Calculated properties

Compound, Symmetry, System, Functional, Calculated VBM–CBM gap [eV]
O6SnSr2Ti, No. 87, "+3% uniaxial strain along [110], other dimensions held", HSE03, 3.91
CdMgO4Zn2, No. 38, +1.6% uniaxial strain along [010], vdW-DF-cx, 0.76